First-principles data

Compound; Symmetry; System; Method; Longest H–neighbour distance in the first coordination sphere [Å]
C26H12Br4FeO2S12; C2/c; biaxial ε∥ = +2%, (001) plane; r²SCAN+D3(BJ); 1.083